{"formula": "non-crystalline In-Ga oxide of metal composition In:Ga = 3:1", "case": "In atom (bonded to 5 O; 3.66 Å from the defect) at an O vacancy holding one H (charge -1; as H on metal; the missing O was bonded to 1 In and 2 Ga; nearest metals Ga at 1.8 Å, In at 2.0 Å, Ga at 2.7 Å, Ga at 3.0 Å and Ga at 3.5 Å)", "xc": "r2SCAN", "remark": "such values missed their lab check, which had only other elements; a learned potential made the glass; it may ionize in a larger cell; metals trap two of the electrons, and in HSE06 such forms are almost never as stable as charge +1", "¹¹⁵In NMR quadrupolar coupling parameter C_Q [MHz]": 224, "η (EFG)": 0.40}
{"formula": "amorphous indium gallium zinc oxide with an atomic ratio of In:Ga:Zn = 2:1:1", "case": "In atom (bonded to 6 O; 3.67 Å from the defect) at an O vacancy holding one H (charge -1; as H on metal; the missing O was bonded to 2 In and 2 Zn; nearest metals Zn at 1.5 Å, In at 2.1 Å, In at 2.2 Å, Zn at 2.4 Å and In at 3.4 Å)", "xc": "HSE06 on r2SCAN geometries", "remark": "such values missed their lab check, which had only other elements; a learned potential made the glass; it may ionize in a larger cell; metals trap two of the electrons, and in HSE06 such forms are almost never as stable as charge +1; the sign means little, as η is near 1", "¹¹⁵In NMR quadrupolar coupling parameter C_Q [MHz]": 188}
{"formula": "amorphous indium gallium zinc oxide with an atomic ratio of In:Ga:Zn = 10:1:1", "case": "In atom (bonded to 5 O at 2.05 to 2.27 Å), defect-free, melt-quenched sample 1", "xc": "LAK on r2SCAN geometries", "remark": "such values missed their lab check, which had only other elements; a learned potential made the glass; the sign means little, as η is near 1", "¹¹⁵In NMR quadrupolar coupling parameter C_Q [MHz]": -180}
{"formula": "non-crystalline In-Ga oxide of metal composition In:Ga = 2:1", "case": "In atom (bonded to 5 O; 3.98 Å from the defect) at an O vacancy holding two H (charge 0; as two H on metals; the missing O was bonded to 4 In; nearest metals In at 2.1 Å, In at 2.2 Å, In at 2.6 Å, In at 2.6 Å and In at 3.5 Å)", "xc": "r2SCAN", "remark": "such values missed their lab check, which had only other elements; a learned potential made the glass", "¹¹⁵In NMR quadrupolar coupling parameter C_Q [MHz]": 277, "η (EFG)": 0.43}